Task: estimate the PBEsol result for Ga4SeSTe4 (P1).
Answer: mean electron mass 0.23 m_e

Task: estimate the r2SCAN result for AgCuAl2S4 (I-42m).
Answer: mean electron mass 0.25 m_e

Task: estimate the vdW-DF-C09 result for Sr2SF2 (P-3m1).
Answer: mean electron mass 0.45 m_e

Q: What does PBEsol give for SrSnF6 (P312)?
A: The mean electron mass is 0.72 m_e.

Task: estimate the r2SCAN+D3(BJ) result for HfZr2S2Se4 (P3m1).
Answer: mean electron mass 0.55 m_e

Q: What does r2SCAN give for Ba2La2AgAuSe2Te4 (Amm2)?
A: The mean electron mass is 0.70 m_e.

Task: estimate the PBEsol result for Ge9Si5 (R3m).
Answer: mean electron mass 0.25 m_e

Task: estimate the WC result for Sr2Mg2SeS3 (Pmm2).
Answer: mean electron mass 0.47 m_e

Task: estimate the r2SCAN-L result for SrGeSe2 (Cm).
Answer: mean electron mass 0.55 m_e

Task: estimate the PBEsol result for BaIn2O4 (P2_1/m).
Answer: mean electron mass 0.32 m_e

Q: What does r2SCAN give for RbCs2TeF (P4/mmm)?
A: The mean electron mass is 0.33 m_e.

Task: estimate the PBEsol result for Ag3TaSe2Te2 (Cmm2) (remark: doubtful).
Answer: mean electron mass 0.99 m_e

Q: What does PBEsol+D3(BJ) give for calcium hexafluoroplumbate (R-3)?
A: The mean electron mass is 0.62 m_e.

Task: estimate the PBEsol result for YSc2InN4 (Pmmm).
Answer: mean electron mass 0.27 m_e

Q: What does r2SCAN give for FrLi3S2 (P-3m1)?
A: The mean electron mass is 0.41 m_e.

Q: What does mTASK give for Zn4S2SeTe (P-4m2)?
A: The mean electron mass is 0.21 m_e.

Q: What does SOGGA give for Li3TaS4 (P-43m) (remark: doubtful)?
A: The mean electron mass is 1.34 m_e.

Q: What does mBEEF give for Ba3GeS3O2 (Cmm2) (remark: doubtful)?
A: The mean electron mass is 0.76 m_e.

Task: estimate the PBEsol result for Ga3PAsSb (C222) (remark: doubtful: the gap is so narrow that the bands may be inverted).
Answer: mean electron mass 0.03 m_e

Q: What does PBEsol give for K2CaZrS4 (P2/m)?
A: The mean electron mass is 0.58 m_e.

Task: estimate the r2SCAN result for Ba3BrCl5 (Amm2).
Answer: mean electron mass 0.63 m_e

Task: estimate the PBEsol result for Ruddlesden-Popper Rb3Cd2Cl7.
Answer: mean electron mass 0.42 m_e

Task: estimate the r2SCAN result for BaSrLuAsO6 (F-43m).
Answer: mean electron mass 0.39 m_e

Task: estimate the rev-vdW-DF2 result for Pb4HgSe2Te3 (R3m).
Answer: mean electron mass 0.17 m_e